Computed values

| Crystal | Case | Functional | Remark | Energy referenced to 3 perovskite BaTiO3 + 1 NaCl-type BaO [meV per formula unit] |
|---|---|---|---|---|
| Ba4Ti3O10 in the Ruddlesden-Popper structure | at equilibrium lattice parameters | GGA-PBEsol | not checked against measurements | -397.0 |